Simulation summary

- ZnMo2O4 (#1): r2SCAN+U computed energy band gap 2.49 eV
- SrMg4Au2 (#136): r2SCAN shortest Mg–Au bond length 2.80 angstrom, shortest Sr–Au bond length 3.35 angstrom
- Ti6PtSb (Pm-3): r2SCAN E_form -0.56 eV/atom
- Mg2Rh3Ga2 (C2/m): r2SCAN width of the photon-energy range with hyperbolic dispersion 0.00 eV, average interband ε₂ between 800 and 2500 nm 30
- ordered Rb0.5K0.5Cl3 (#10): r2SCAN+rVV10 me* at 19° from [101] 0.78 m_e, electron effective mass along the b axis 9.8 m_e, me* at 5° from [10−1] 10 m_e
- Ca2AgAl7 (#99): r2SCAN Bader volume averaged over Ca sites 14.8 Å3, Bader volume averaged over Ag sites 32.1 Å3, Bader volume averaged over Al sites 20.6 Å3
- Li4OsTcO6 (#5): r2SCAN E_form -1.82 eV/atom
- Y2CuSn6 (#65): r2SCAN (remark: metallic, and in good metals electrons carry most of the heat) B/G ratio 1.70, longitudinal acoustic velocity 4.07 km s⁻¹, S-wave velocity VS 2.34 km s⁻¹, average elastic wave velocity vm 2.59 km s⁻¹, Debye temperature θD 265 K, minimum phonon thermal conductivity 0.57 W/m·K
- Gd4Ni2Zn3 (P2/m): r2SCAN E_form -0.34 eV/atom
- Ta2NiRh5 (Pbam): r2SCAN plasma frequency ωp 3.92 eV, Fermi velocity vF (rms) 3.55 ×10⁵ m/s, product of electrical resistivity ρ and carrier mean free path λ 12.9 ×10⁻¹⁶ Ω m², lowest plasma frequency ωp 3.84 eV, largest principal value of ωp 4.02 eV, ρλ along the most favorable axis 12.0 ×10⁻¹⁶ Ω m²
- Sr2GdRuO6 (#12): r2SCAN electron mass in a direction 2° away from the perpendicular to the b–c plane 0.56 m_e, electron mass 2° off the c-axis 1.1 m_e, electron effective mass along the b axis 1.1 m_e
- Li2PuSbS4 (P2/m): r2SCAN net magnetic moment μ 0.00 μB/atom
- 2H-chromium diselenide: r2SCAN+rVV10 net magnetic moment μ 0.00 μB/atom
- RbVH2Cl8 (#2): r2SCAN+rVV10 E_form -1.25 eV/atom
- LaRuZn4 (#65): r2SCAN resistivity × MFP, worst axis 38.3 ×10⁻¹⁶ Ω m²
- Sc2AsTe (#160): r2SCAN Bader volume averaged over Sc sites 12.0 Å3, Bader volume averaged over As sites 31.1 Å3, Bader volume averaged over Te sites 36.8 Å3
- CaGeO2(OH)2 (#9): r2SCAN electron occupation of the 4s subshell per germanium atom 0.6, occupied Ge 4s band center relative to the valence band maximum -6.87 eV, electron occupation of the 4p subshell per germanium atom 1.0, occupied Ge 4p band center relative to the valence band maximum -3.76 eV, electron occupation of the 2p subshell per oxygen atom 5.1, occupied O 2p band center relative to the valence band maximum -2.27 eV
- NaZnIn(SO4)3 (R3c): r2SCAN E_form -1.66 eV/atom
- CoFeRh4S8 (#216): r2SCAN me* (DOS) 2.3 m_e, electron effective density of states (Nc) at 300 K 8.7e+19 cm^-3, separation between the lowest conduction band and the next one of the same spin 0.00 eV, ΔE from CBM to opposite-spin CBM 0.06 eV, hole eff. mass 1.5 m_e, hole DOS mass mdh 3.2 m_e
- KCdSnBr5 (#15): r2SCAN+rVV10 Bader volume averaged over K sites 23.6 Å3, Bader volume averaged over Cd sites 21.6 Å3, Bader volume averaged over Sn sites 23.8 Å3, Bader volume averaged over Br sites 42.3 Å3
- CdZnGe2P4 (#82): r2SCAN G 46.0 GPa, modulus of elasticity 115 GPa, Poisson's ratio σ 0.26, D_calc 4.38 g/cm³, bulk modulus B 78.7 GPa, universal anisotropy index A^U 0.54
- Y2MnGa8 (#123): r2SCAN cell volume per atom 18.5 Å³ per atom
- ZrTi2Fe (#123): r2SCAN unscreened Drude plasma frequency ħω_p 4.35 eV, lowest unscreened intraband plasma energy over electric-field directions 3.51 eV, ħω of the lowest plasmon 9.60 eV, localized surface plasmon resonance quality factor −ε1/ε2 at 633 nm 0.04, fraction of incident sunlight absorbed by an opaque specimen 39 %, visible transmittance T_vis at a film thickness of 10 nm 20 %
- TaV2Ga2 (#12): r2SCAN plasma frequency ωp 3.38 eV, Fermi velocity vF (rms) 3.61 ×10⁵ m/s, product of electrical resistivity ρ and carrier mean free path λ 16.6 ×10⁻¹⁶ Ω m², lowest plasma frequency ωp 2.69 eV, largest principal value of ωp 3.72 eV, ρλ along the most favorable axis 14.2 ×10⁻¹⁶ Ω m²
- Ba3In4Bi4 (#71): r2SCAN+rVV10 L* (CIELAB colour) 77, CIE 1976 a* coordinate 2, b* (CIELAB color) -5, C* (CIELAB color) 5
- CaLa2YIr (#123): r2SCAN Ca-3d N(EF) per eV per Ca atom 0.69, La-5d N(EF) per eV per La atom 1.63, La-4f N(EF) per eV per La atom 0.16, Y-4d N(EF) per eV per Y atom 1.28, Ir-5d N(EF) per eV per Ir atom 0.17
- CaCo2Ga3 (#191): r2SCAN fractional change in magnetic moment per fractional change in volume 1.50, bulk modulus B 98.1 GPa
- La2NiPt (Amm2): r2SCAN L* (CIELAB colour) 78, CIE 1976 a* coordinate -1, b* (CIELAB color) 5, C* (CIELAB color) 5
- Cr2IrN (#160): r2SCAN elastic stiffness C11 434 GPa, elastic stiffness C12 97.0 GPa, elastic stiffness C13 127 GPa, elastic stiffness C33 510 GPa, elastic stiffness C44 135 GPa, elastic stiffness C14 -10.8 GPa
- TaNb2Ge2 (#127): r2SCAN bulk modulus B 193 GPa
- LaPtCuGa2 (P4/nmm): r2SCAN width of the photon-energy range with hyperbolic dispersion 0.00 eV, average interband ε₂ between 800 and 2500 nm 37
- Y3Ni7Ge4 (#12): r2SCAN abs. cross section per particle volume (small sphere in water, 400–700 nm) 19 μm²/μm³, abs. cross section per particle volume (small sphere in water, 700–1350 nm) 5.8 μm²/μm³